## Pd3Co(11-20) surface (R-3m), 8.1 Å film
GGA-PBEsol results
D(E) averaged from about 0.2 eV below to about 0.2 eV above E_F: 1.244 states/eV per atom
spin polarisation near the Fermi level: -46.58 %
largest single-site spin moment (m_max): 2.104 μB

## Al3MnY3Ge2(10-10) surface (P-62m), 6.0 Å film
HSE results
remark: not the ground state
D(E) averaged from about 0.2 eV below to about 0.2 eV above E_F: 0.264 states/eV per atom
spin polarisation near the Fermi level: -52.79 %
largest single-site spin moment (m_max): 3.994 μB

## ordered Ge2.5Si1.5C(100) surface (Imm2), 3.6 Å film
r²SCAN results
D(E) averaged from about 0.2 eV below to about 0.2 eV above E_F: 0.172 states/eV per atom

## L12 Ni3Pt(111) surface, 4.2 Å film
GGA-PBEsol results
D(E) averaged from about 0.2 eV below to about 0.2 eV above E_F: 1.790 states/eV per atom
spin polarisation near the Fermi level: -76.68 %
largest single-site spin moment (m_max): 0.745 μB
orbital moment m_orb of the most strongly magnetic element: 0.028 μB

## BiSnPt2(11-20) surface (P-6m2), 4.2 Å film
r2SCAN-L results
remark: doubtful
D(E) averaged from about 0.2 eV below to about 0.2 eV above E_F: 0.297 states/eV per atom

## AlInAsSb(100) surface (Pmmn), 22.5 Å film
GGA-PBEsol results
remark: doubtful
D(E) averaged from about 0.2 eV below to about 0.2 eV above E_F: 0.372 states/eV per atom

## BiCuCa, (110) film, about 9 Å thick, with Ba for the outermost Ca
PBEsol+D3(BJ) results
D(E) averaged from about 0.2 eV below to about 0.2 eV above E_F: 0.219 states/eV per atom

## Al5Cu2Ni2Ru, (110) film, about 8 Å thick (on the ordered crystal's own axes)
r²SCAN results
D(E) averaged from about 0.2 eV below to about 0.2 eV above E_F: 0.398 states/eV per atom

## RhV2C (P63/mmc)
GGA-PBEsol results
D(E) averaged from about 0.2 eV below to about 0.2 eV above E_F: 0.778 states/eV per atom
G_Hill: 116.9 GPa
Young's modulus E in the Hill approximation: 305.5 GPa
elastic tensor component C11: 440.8 GPa
elastic tensor component C12: 173.3 GPa
elastic tensor component C13: 163.9 GPa

## Bi2Mg6N(111) surface (Fm-3m), 15.6 Å film
mTASK results
D(E) averaged from about 0.2 eV below to about 0.2 eV above E_F: 0.165 states/eV per atom

## Al2CuRu3 (P-3m1)
HISS results
D(E) averaged from about 0.2 eV below to about 0.2 eV above E_F: 0.664 states/eV per atom

## InCuAuY, (110) film, about 10 Å thick, with Pt for the outermost Au
LDA results
remark: doubtful
D(E) averaged from about 0.2 eV below to about 0.2 eV above E_F: 0.604 states/eV per atom